Computed values

formula  system  theory  remark  result
OH adsorbed on hydroxylated bixbyite Y2O3(111), with 3.1 bridging OH per nm²  coverage 0.52 per nm², intact  r²SCAN+rVV10  not checked against measurements; the gap nearly closes, so it's sensitive to the cell and method  adsorbate binding energy E_b (more negative = stronger binding) -1.85 eV
near-interface V_O at the cation-terminated In0.5Ga0.5As(001)/Al2O3 interface  0.1 Å into the In0.5Ga0.5As from interface 1, the upper cation-terminated (001) face of In0.5Ga0.5As against Al2O3, total charge 0, reaction: the O vacancy + H2 → 2 H on its cations  r²SCAN+rVV10  one path at one site in one model; an end point may not be fully relaxed; the path dips below its end; not checked against measurements  formation energy of the final state from the neutral site and gas-phase H2 1.07 eV
Zn2SiO4 glass  reaction Si-O + HF → Si-F + H-O of one molecule with one Si-O bond, at one 1.65 Å bond picked as typical, with the attacked Si bonded to 4 O, and the leaving O to 1 Si and 2 Zn at angles of 117° and 134° to the bond  r²SCAN+rVV10  not checked against measurements; a learned potential made the glass; the search is unsure in glasses with a metal  encounter complex energy relative to the infinitely separated molecule and glass -0.24 eV
clean Cu(111) surface  O atom (bonded to C, and to Cu of the surface) of intact adsorbed EtCOOH, coverage 1.14 per nm²  PBEsol ΔSCF on r²SCAN+rVV10 geometries  not checked against measurements  core-level O 1s binding-energy shift (relative to O bonded to C in gaseous EtCOOH, after adding the adsorbate-free surface's work function) -1.01 eV